DFT results

In-Ga-O in the amorphous phase (In:Ga at. ratio 3:1), O atom (bonded to 3 In; 3.35 Å from the defect) at an O vacancy holding one H (charge -1; as H on metal; the missing O was bonded to 3 In and 1 Ga; nearest metals Ga at 1.6 Å, In at 2.3 Å, In at 2.6 Å, In at 3.0 Å and In at 3.6 Å); r²SCAN (remark: such values missed their lab check; a learned potential made the glass; it may ionize in a larger cell; metals trap two of the electrons, and in HSE06 such forms are almost never as stable as charge +1); ¹⁷O NMR quadrupolar coupling parameter C_Q 3.92 MHz; asymmetry parameter of the nuclear quadrupole interaction 0.77